Within r2SCAN+rVV10, the etch step (*Ge)2(*GeH)GeBr + Br2(g) → (*Ge)2GeBr2 + *GeHBr (Br2 breaking the Ge-Ge dimer bond) on (2×1)-reconstructed Ge(100) surface with each dimer atom capped by a single H (in-plane cell area of 1.28 nm²) is found to have a Δμ per cell along the outward normal (final minus initial surface, any gaseous product removed) of -0.18 e Å.